{"formula": "Sr3Co2O6", "sg": "C2/m", "xc": "r2SCAN+U", "formation energy [eV/atom]": -2.26}